Computed values

r²SCAN predicts that flat, adsorbate-free fcc Cu(111) surface (p(1×1) cell) has a relaxation of the surface layer spacing d$_{12}$ (positive if it expands) of -1.1 %.